First-principles data

single gas-phase pair of neutral Cd atoms, lowest electronic state found, spin-unrestricted by scalar-relativistic CCSD(T) (remark: unlike r2SCAN's) → difference between the numbers of majority- and minority-spin electrons at 1.5 Å 0.00
gaseous ReO⁻, quintet, anion of: rhenium monoxide by PBE0-D3(BJ)//ωB97X-D3(BJ) (remark: the triplet is spin-contaminated, so the true gap may differ much) → electronic energy of the S = 1 state relative to the S = 2 state 0.45 eV
CCHCO* → CHC* + CO* on Ir(111) by r2SCAN+rVV10//rev-vdW-DF2 (remark: not checked against measurements) → ΔE_rxn (species adsorbed separately) -0.61 eV
O(2×2)/Ru(0001) surface with hcp-site O at 1/4 ML coverage, surface O atom (bonded to Ru, and to Si of the adsorbate; 0.9 Å above the adsorbate-free surface's top heavy atom) beside reacted SiH3 (split into SiH2 (on O and Ru) and H (on Ru)), coverage 0.99 per nm² by RPBE ΔSCF on r2SCAN+rVV10 geometries (remark: its lab check passed, but had no case like this; other products may be lower) → O 1s binding energy (referenced to the Fermi level, calibrated to one measured line) 529.10 eV
amorphous oxide of In and Zn in the atomic ratio 1:1, O atom (neighbours In at 1.97 Å (which has 5 O), In at 2.08 Å (6 O), In at 2.12 Å (6 O); 3.8 Å from the defect) at an O vacancy (charge +2; the missing O was bonded to 3 In and 1 Zn; nearest metals In at 2.1 Å, Zn at 2.5 Å, In at 2.6 Å, In at 2.6 Å and In at 3.5 Å), 1 eV broadening, energy scale calibrated to ZnO's measured peak by r2SCAN with half a core hole (remark: such values missed their lab check; a learned potential made the glass; includes a lasting rearrangement of the glass) → onset energy of the oxygen K-edge NEXAFS spectrum at the 0.25 Mb level 531.01 eV, O K-edge XAS intensity-weighted average energy (IWAE, 528–548 eV) 538.64 eV, energy of the 1st of 4 peaks in the oxygen K-edge X-ray absorption spectrum 533.5 eV, O K-edge photoabsorption peak location (no. 2 of 4) 538.2 eV, O K-edge XAS peak energy E_peak (3rd of 4) 540.3 eV, oxygen K-edge absorption peak energy (4th of 4 peaks) 543.8 eV
Ge(111) surface with each topmost Ge atom bonded to one H atom, etch step (*Ge)3GeH + HF(g) + H2O(g) → (*Ge)3GeF + H2(g) + H2O(g) (HF replacing H, with H2O as the proton's relay), 1.25 nm² cell by HSE06-D3(BJ)//r2SCAN+rVV10 with a CCSD(T) cluster correction (remark: not checked against measurements) → E_coads (both molecules before reaction, negative when bound) -0.55 eV, reaction energy from separated reactants to separated products -0.24 eV, relative energy of the adsorbed product state (separated reactants = 0) -0.58 eV, total desorption energy of the two gaseous products 0.34 eV
Sc-substituted GaN in the layered hexagonal phase, kept flat, with Sc at 25% cation-site occupancy, clamped to the wurtzite phase's (0001) plane at +2% biaxial strain, one quasi-random Ga36Sc12N48 cell by r2SCAN+rVV10 (remark: not checked against measurements) → cell length a 3.332 Å, lattice parameter c 4.728 Å
tantalum substituted for lithium at the 180° domain wall on the (11-20) plane of LiNbO3 (space group R3c), the Y wall, charge +4, defect at (0.25, 0.25, 0.25) of the non-polar parent's rhombohedral cell, one defect per 82 Å² of wall by HSE06 on r2SCAN+rVV10 geometries (remark: not checked against measurements) → pristine-wall migration barrier for the same area of wall 0.219 eV
pristine (111) facet of Pt, ordered monolayer of the thiol C8H18S (R-SH → RS* + ½ H2, R = octyl), 3.75 molecules per nm², 1 per cell by optB88-vdW on rev-vdW-DF2 geometries (remark: this kind of calculation missed its lab check; such changes were mostly too negative; noisy by about 0.05 eV) → work function change upon coating -2.07 eV
amorphous InGaZnO4, H atom (neighbours In at 1.78 Å (which has 4 O), In at 2.03 Å (5 O); nearest O at 2.47 and 2.73 Å) at an O vacancy holding one H (charge +1; as H on metal; the missing O was bonded to 3 In; nearest metals In at 2.0 Å, In at 2.1 Å, In at 2.3 Å, Zn at 3.1 Å and In at 3.1 Å) by LAK on r2SCAN geometries (remark: such values missed their lab check, which had only other elements; a learned potential made the glass) → C_Q(²H) 0.065 MHz, asymmetry parameter η of the electric field gradient tensor 0.23
cyclo[CH(SiI)CHCHCHCH]/CsCl-type RuSi(110) (Ru/Si termination) by rev-vdW-DF2 → smallest bond length between Si of the adsorbate and Ru of the surface 2.43 Å, shortest Si(adsorbate)–Si(surface) bond length 2.58 Å, smallest bond length between C of the adsorbate and Ru of the surface 2.28 Å, internal I-Si bond length of the adsorbate 2.52 Å, internal Si-C bond length of the adsorbate 1.98 Å, maximum C-C bond length within the adsorbate 1.52 Å
amorphous oxide with a metal composition of In:Ga:Zn = 2:2:1, O atom (bonded to 2 In and 1 Ga; 2.47 Å from the defect) at interstitial H (charge -1; as a hydroxyl; nearest metals Ga at 2.7 Å, In at 2.7 Å, In at 2.8 Å, In at 2.9 Å and In at 3.1 Å) by HSE06 on r2SCAN geometries (remark: such values missed their lab check; a learned potential made the glass; metals trap two of the electrons, and in HSE06 such forms are almost never as stable as charge +1) → ¹⁷O quadrupolar coupling constant C_Q 5.63 MHz